{"formula": "Mn2Ni4HgSi", "sg": "R-3m", "xc": "GGA-PBEsol", "density of states N(E) averaged over approximately E_F ± 0.2 eV [states/eV per atom]": 0.625, "spin polarization ratio near the Fermi energy [%]": -16.37, "largest atomic spin magnetic moment [Bohr magnetons]": 3.221}